{"formula": "hydroxylated α-cristobalite SiO₂(101) with 4.9 single silanols per nm²", "case": "reaction Ni(CO)4 → Ni(CO)3* + CO (neutral ligand's displacement), lateral cell area of 1.63 nm²", "xc": "HSE06-D3(BJ)//r²SCAN+rVV10", "remark": "not checked against measurements", "activation barrier (from the adsorbed state) [eV]": 1.08, "transition-state energy (relative to the separated reactants) [eV]": 0.56, "reverse barrier (from the adsorbed products) [eV]": 0.06, "overall barrier (largest rise from any state to a later one, desorption included) [eV]": 1.20}